DFT results

Sc5YN6 (#47) by MACE-MPA-0 (machine-learned potential) → bulk modulus B_0 181 GPa